First-principles data

AgScSiSe4 in I-4, no. 82; HSE; computed band gap 2.4 eV
Zn2SiO4-V in Imma, +3% biaxial strain in the (001) plane, other dimensions held; PET-OMAD-S (machine-learned potential); energy difference ΔE with respect to the unstrained lattice 21.47 meV/atom; avg. in-plane stress (+ = tension) 10.58 GPa
Pd2Pt2Al in I4/mmm, no. 139, at the lattice parameters of Pd2Au2Al; WC; electronic density of states near the Fermi level (within about 0.2 eV) 1.123 states/eV per atom
RbLiSiF6 in P312; r²SCAN; computed minimum direct band gap 8.119 eV
Ge2BiSbSe6 in Cm, no. 8; rev-vdW-DF2; electronic density of states near the Fermi level (within about 0.2 eV) 0.323 states/eV per atom
Sn4SiCGe4 in P1, +1% biaxial strain in the (001) plane, other dimensions held; GGA-PBEsol; energy difference ΔE with respect to the unstrained lattice 2.125 meV/atom; avg. in-plane stress (+ = tension) 1.581 GPa
TlPtBiO6 in P312, no. 149, +1.6% isotropic strain within the (10-10) plane; PET-MAD-S 1.6 (machine-learned potential); volume 13 Å³ per atom
LuAlB2O6 in R-3, no. 148, +1.6% isotropic strain within the (0001) plane; r²SCAN; volume 10 Å³ per atom
C10F22 in P-1, no. 2; HISS (remark: doubtful); directionally averaged hole effective mass (harmonic mean) 4.473 m0
Na2TaBiSe6 in R-3, no. 148; GGA-PBEsol; heat of formation -0.5 eV atom⁻¹
Mg3Al2P4 in C2/c, no. 15, at a pressure of 6 GPa; HSE; computed minimum direct band gap 2.034 eV
InGaNSb in P3m1, no. 156; WC; computed band gap 0.0 eV
CrNi6As in P4/mmm, no. 123; MVS (remark: doubtful: the cells may be in different spin or electronic states, so their differences needn't come from the stated change); magnetic moment per atom 0.8 μB per atom
Ba2Pd4AuP3 in P-4m2, no. 115; r²SCAN; volume 20 Å³ per atom
Rb5AgO2Te in P4/mmm, no. 123; r²SCAN; incompressibility 22 GPa
SrRuN3 in Cmcm, no. 63; MACE-MPA-0 (machine-learned potential); lowest Γ-point phonon frequency excluding acoustic modes (imaginary reported as negative) 22.35 cm-1